Calculated properties

MgZnO2 [Pmc21], point defect Re_{Zn}, atomically ordered alloy
functional: HSE06 hybrid DFT
lowest stable charge: 0.00 e